Simulation summary

r2SCAN+rVV10 predicts that a shorted capacitor of tetragonal (P4mm) KNbO3 (001) between NiO2-ended LaNiO3(001) electrodes (17 cation planes thick, ending in KO, cubic perovskite LaNiO3 strained to fit the film, abrupt single-domain model) (remark: not checked against measurements) has an out-of-plane strain at the film center relative to bulk with the same in-plane lattice parameters of -0.7 % and an average out-of-plane polar cation–anion displacement in the bulk of 0.14 Å.
r2SCAN+rVV10 predicts that a wurtzite GaN(0001) capacitor with short-circuited Cr(110) electrodes (8 cation planes thick, bcc Cr strained to fit the film, single domain) (remark: not checked against measurements; an interface reacted) has an out-of-plane strain at the film center relative to bulk with the same in-plane lattice parameters of 0.0 %.
r2SCAN+rVV10 gives a metal–ferroelectric–metal stack (P4mm PbTiO₃ (001) film, CoAl (001) electrodes with Co termination, short-circuited) (monodomain ferroelectric of 17 cation planes with TiO₂ terminations, CsCl-type CoAl epitaxially strained to it, atomically sharp interfaces) (remark: not checked against measurements) an out-of-plane strain at the film center relative to bulk with the same in-plane lattice parameters of -1.9 % and an average out-of-plane polar cation–anion displacement in the bulk of 0.41 Å.
r2SCAN+rVV10 predicts that a shorted TiC/BaTiO₃/TiC ferroelectric capacitor (tetragonal P4mm film, all layers (001)-oriented) (17 cation planes thick, ending in TiO2, rock-salt TiC strained to fit the film, abrupt single-domain model) (remark: not checked against measurements; the electrode is strained by up to 8.2%) has an out-of-plane strain at the film center relative to bulk with the same in-plane lattice parameters of -1.0 %.
r2SCAN+rVV10 gives tetragonal (P4mm) KNbO₃(001) sandwiched between short-circuited Al(001) electrodes (16 cation planes thick, ending in NbO2 below and KO above, fcc Al strained to fit the film, abrupt single-domain model, polarized toward the top interface) (remark: not checked against measurements; an electrode reconstructed) an out-of-plane strain at the film center relative to bulk with the same in-plane lattice parameters of -0.4 %.
r2SCAN+rVV10 predicts that a shorted capacitor of tetragonal (P4mm) PbTiO3 (001) between Pt(001) electrodes (9 cation planes thick, ending in TiO2, fcc Pt strained to fit the film, abrupt single-domain model) (remark: not checked against measurements; the film is so thin that its interfaces distort its middle) has an out-of-plane strain at the film center relative to bulk with the same in-plane lattice parameters of -2.0 %.
r2SCAN+rVV10 gives tetragonal (P4mm) BaTiO₃(001) sandwiched between short-circuited Ag(001) electrodes (17 cation planes thick, ending in TiO2, fcc Ag strained to fit the film, abrupt single-domain model) (remark: not checked against measurements) an out-of-plane strain at the film center relative to bulk with the same in-plane lattice parameters of -0.8 % and an average out-of-plane polar cation–anion displacement in the bulk of 0.14 Å.
r2SCAN+rVV10 predicts that a P4mm PbTiO₃(001) ferroelectric capacitor with SrO-terminated SrNbO₃(001) top and bottom electrodes in short circuit (ferroelectric thickness 17 cation layers, TiO₂ terminal planes, cubic perovskite SrNbO₃ contacts strained to match the film, ideally abrupt interfaces, one domain) (remark: not checked against measurements) has an out-of-plane strain at the film center relative to bulk with the same in-plane lattice parameters of -1.8 % and an average out-of-plane polar cation–anion displacement in the bulk of 0.41 Å.
r2SCAN+rVV10 gives tetragonal (P4mm) PbTiO₃(001) sandwiched between short-circuited Cu(001) electrodes (17 cation planes thick, ending in PbO, fcc Cu strained to fit the film, abrupt single-domain model) (remark: not checked against measurements; the electrode is strained by up to 8.7%) an out-of-plane strain at the film center relative to bulk with the same in-plane lattice parameters of -1.7 %.
r2SCAN+rVV10 predicts that a short-circuited TiC(111)/GaN(0001)/TiC(111) capacitor with a wurtzite film and Ti-terminated electrodes (single-domain slab with 8 cation planes, TiC in the NaCl structure strained to fit it, atomically abrupt interfaces) (remark: not checked against measurements) has an out-of-plane strain at the film center relative to bulk with the same in-plane lattice parameters of -0.1 % and an average out-of-plane polar cation–anion displacement in the bulk of 0.64 Å.
r2SCAN+rVV10 predicts that a wurtzite ZnO(0001) capacitor with short-circuited Pt(111) electrodes (8-cation-layer film, fcc Pt electrodes strained to the film's lattice, monodomain, sharp interfaces) (remark: not checked against measurements) has an out-of-plane strain at the film center relative to bulk with the same in-plane lattice parameters of 0.2 % and an average out-of-plane polar cation–anion displacement in the bulk of 0.63 Å.
r2SCAN+rVV10 gives a P4mm KNbO₃(001) ferroelectric capacitor with NbO₂-terminated SrNbO₃(001) top and bottom electrodes in short circuit (17 cation planes thick, ending in KO, cubic perovskite SrNbO3 strained to fit the film, abrupt single-domain model, polarity named as it started) (remark: not checked against measurements; the film lost most of its polarization as it relaxed) an out-of-plane strain at the film center relative to bulk with the same in-plane lattice parameters of -0.9 %.
r2SCAN+rVV10 gives tetragonal (P4mm) PbTiO₃(001) sandwiched between short-circuited Al(001) electrodes (17 cation planes thick, ending in PbO, fcc Al strained to fit the film, abrupt single-domain model) (remark: not checked against measurements) an out-of-plane strain at the film center relative to bulk with the same in-plane lattice parameters of -0.3 % and an average out-of-plane polar cation–anion displacement in the bulk of 0.41 Å.
r2SCAN+rVV10 predicts that a P4mm BaTiO₃(001) ferroelectric capacitor with SrO-terminated SrRuO₃(001) top and bottom electrodes in short circuit (ferroelectric thickness 25 cation layers, TiO₂ terminal planes, cubic perovskite SrRuO₃ contacts strained to match the film, ideally abrupt interfaces, one domain) (remark: not checked against measurements) has an out-of-plane strain at the film center relative to bulk with the same in-plane lattice parameters of -0.6 % and an average out-of-plane polar cation–anion displacement in the bulk of 0.14 Å.
r2SCAN+rVV10 predicts that a metal–ferroelectric–metal stack (P4mm PbTiO₃ (001) film, IrAl (001) electrodes with Ir termination, short-circuited) (monodomain ferroelectric of 17 cation planes with TiO₂ terminations, CsCl-type IrAl epitaxially strained to it, atomically sharp interfaces) (remark: not checked against measurements; the electrode is strained by up to 8.3%) has an out-of-plane strain at the film center relative to bulk with the same in-plane lattice parameters of -1.6 %.
r2SCAN+rVV10 predicts that tetragonal (P4mm) KNbO₃(001) sandwiched between short-circuited Pt(001) electrodes (17 cation planes thick, ending in NbO2, fcc Pt strained to fit the film, abrupt single-domain model) (remark: not checked against measurements) has an out-of-plane strain at the film center relative to bulk with the same in-plane lattice parameters of -0.6 % and an average out-of-plane polar cation–anion displacement in the bulk of 0.14 Å.
r2SCAN+rVV10 gives (0001)-oriented WZ AlN between two shorted SrRuO₃(001) electrodes terminated by SrO planes (8-cation-plane slab, perovskite SrRuO₃ (cubic phase) strained in plane to fit the ferroelectric, abrupt interfaces, no domain walls) (remark: not checked against measurements; an electrode reconstructed) an out-of-plane strain at the film center relative to bulk with the same in-plane lattice parameters of -1.6 %.
r2SCAN+rVV10 predicts that tetragonal (P4mm) KNbO₃(001) sandwiched between short-circuited Rh(001) electrodes (17 cation planes thick, ending in NbO2, fcc Rh strained to fit the film, abrupt single-domain model) (remark: not checked against measurements) has an out-of-plane strain at the film center relative to bulk with the same in-plane lattice parameters of -0.8 % and an average out-of-plane polar cation–anion displacement in the bulk of 0.14 Å.
r2SCAN+rVV10 predicts that wurtzite GaN(0001) sandwiched between short-circuited Mo-terminated MoN(0001) electrodes (8 cation planes thick, NiAs-type MoN strained to fit the film, single domain) (remark: not checked against measurements; an interface reacted) has an out-of-plane strain at the film center relative to bulk with the same in-plane lattice parameters of 0.1 %.
r2SCAN+rVV10 predicts that a shorted TiN/PbTiO₃/TiN ferroelectric capacitor (tetragonal P4mm film, all layers (001)-oriented) (16 cation planes thick, ending in TiO2 below and PbO above, rock-salt TiN strained to fit the film, abrupt single-domain model, polarized toward the top interface) (remark: not checked against measurements; the electrode is strained by up to 8.1%) has an out-of-plane strain at the film center relative to bulk with the same in-plane lattice parameters of -0.5 %.